Formula & Symmetry & Method & Heat of formation [eV/atom] \\
\hline
YZrP$_2$ & R$\bar{3}$m & r2SCAN+D3(BJ) & -1.7 \\